| compound | symmetry | case | theory | remark | result |
|---|---|---|---|---|---|
| hexagonal Hf₄C₂AsS | P6̄m2 | +0.5% strain applied along the [0001] axis | SCAN+rVV10 | - | density of states within about 0.2 eV of the Fermi level 0.318 states/eV per atom |
| rhombohedral Rb₅CuBiSb | R3m | - | SevenNet-l3i5 (machine-learned potential) | - | volume 43.3 Å³ per atom |
| triclinic SrCaTi₄O₁₀ | P1 | ε_biax = -3% in the (100) plane | HSE12 | - | calculated smallest direct gap 5.155 eV |
| PbTaNbV2O11 | R3m | - | TASK | - | calculated band gap 3.31 eV |
| trigonal TiRe₂S₄Se₂ | P3m1 | at 2 GPa | r2SCAN+D3(BJ) | - | change in volume -4.142 % |
| YNiAl4Ga2 | R-3m | - | DFT-r2SCAN | - | volume 18.6 Å³ per atom |
| triclinic C₇H₃ClN₂O₂ | P1̄ | - | HSE06+D3(BJ) | - | calculated smallest direct gap 3.870 eV |
| A15 V₃Ge | - | [001]–[110] shear strain: +1.12% | DFT-r2SCAN | - | mean distance to the nearest neighbour 2.438 Å; shortest distance from Ge to its first shell of neighbours 2.647 Å; longest distance from Ge to its first shell of neighbours 2.649 Å |
| tetragonal TaZn | P4/nmm | - | r2SCAN+SOC | - | density of states within about 0.2 eV of the Fermi level 0.822 states/eV per atom |
| hexagonal Ti₅Al₄ | P6₃/mcm | - | PET-OMat-S (machine-learned potential) | - | formation energy -0.34 eV per atom |
| monoclinic Cd₃SnSi₂O₈ | C2/m | in the Mg₃SnSi₂O₈ lattice | DFT-r2SCAN | - | onset of strong absorption (10 per μm) 2.124 eV; reflectance at 589 nm 20.35 %; refractive index at 589 nm 2.562; extinction coefficient at 589 nm 0.421; refractive index at 193 nm 2.011; extinction coefficient at 193 nm 0.511 |
| cubic RuPtP | F4̄3m | - | DFT-r2SCAN | - | volume 14.4 Å³ per atom |
| CaCdMn8As4 | P2/m | - | DFT-r2SCAN | doubtful: the cells may be in different spin or electronic states, so their differences needn't come from the stated change | density 5.657 g/cm³; mean distance to the nearest neighbour 2.637 Å; lattice constant a 7.622 Å; lattice constant b 4.387 Å; lattice constant c 8.248 Å; β of the conventional cell 108.4 ° |
| Cu3Ti-type Cu₃Sn | - | - | DFT-r2SCAN | - | density of states within about 0.2 eV of the Fermi level 0.256 states/eV per atom |
| hexagonal Sc₃CoIn | P6₃/mmc | - | DFT-PBEsol | - | formation energy -0.35 eV per atom |
| hexagonal tantalum diboride | - | +2.4% strain applied along the [112̄0] axis | DFT-r2SCAN | - | mean transverse strain -0.613 % |